First-principles data

Compound, Case, Method, Remark, Result
GaN (10-10) face with all top gallium sites singly occupied by OH and all top nitrogen sites singly occupied by hydrogen, "surface Ga atom (bonded to 3 N, and to Cl of the adsorbate; 1.7 Å below the adsorbate-free surface's top heavy atom) beside reacted SiMe3Cl (split into C3H10OSi (with OH from the slab, with no bond to the surface) and Cl (on Ga)), coverage 1.01 per nm²", PBEsol ΔSCF on r2SCAN+rVV10 geometries, "its lab check passed, but had no case like this; its calibration, in a metal, may not carry over; other products may be lower", "core-level Ga 2p3/2 binding energy (from the vacuum level of the adsorbate-free surface, calibrated to one measured line) 1122.37 eV"
amorphous InGaZnO4 with 6.9 OH per nm², "Ga atom (in C2H5Ga; bonded to C, and to 3 O of the surface) of the adsorbed product of the step O-H* + O-GaEt2* → (O)2GaEt* + C2H6 (earlier: GaEt3 binds at O-H and loses Et as C2H6), coverage 0.86 per nm²", PBEsol ΔSCF on r2SCAN+rVV10 geometries, "its lab check passed, but had no case like this; one small patch, and a learned potential made the glass; the surface is metastable, as it has a lower form; its calibration, in a metal, may not carry over; the product may have lower forms", "core-level Ga 2p3/2 binding energy (from the vacuum level of the adsorbate-free surface, calibrated to one measured line) 1121.94 eV"
bare (111)-oriented copper surface, "Ga atom (bonded to 3 F, and to Cu of the surface) of intact adsorbed GaF3, coverage 1.14 per nm²", PBEsol ΔSCF on r2SCAN+rVV10 geometries, "its lab check passed, but had no case like this; its calibration, in a metal, may not carry over", "core-level Ga 2p3/2 binding energy (from the Fermi level, calibrated to one measured line) 1116.16 eV"
bare Co(0001), "Ga atom (bonded to 3 C, and to 3 Co of the surface) of intact adsorbed GaEt3, coverage 1.19 per nm²", r2SCAN ΔSCF on r2SCAN+rVV10 geometries, "its lab check passed, but had no case like this; its calibration, in a metal, may not carry over; at best metastable, as a reacted form is lower", "core-level Ga 2p3/2 binding energy (from the Fermi level, calibrated to one measured line) 1115.63 eV"
adsorbate-free β-Ga2O3(010), "surface Ga atom (bonded to 5 O; 1.7 Å below the adsorbate-free surface's top heavy atom) beside the adsorbed product of the step TiCl4 → TiCl3* + Cl*, coverage 0.73 per nm²", r2SCAN ΔSCF on r2SCAN+rVV10 geometries, "its lab check passed, but had no case like this; the surface is metastable, as it has a lower form; its calibration, in a metal, may not carry over; the product may have lower forms", "core-level Ga 2p3/2 binding energy (from the vacuum level of the adsorbate-free surface, calibrated to one measured line) 1123.88 eV"
bare In0.5Ga0.5As(110), "surface Ga atom (bonded to 3 As, and to 2 O of the adsorbate; 2.1 Å below the adsorbate-free surface's top heavy atom) beside reacted O3 (split into O2 (on As and Ga) and O (on As and Ga)), coverage 0.69 per nm²", HSE06 ΔSCF on r2SCAN+rVV10 geometries, "its lab check passed, but had no case like this; the alloy is an ordered stand-in; its calibration, in a metal, may not carry over; other products may be lower", "core-level Ga 2p3/2 binding energy (from the vacuum level of the adsorbate-free surface, calibrated to one measured line) 1122.01 eV"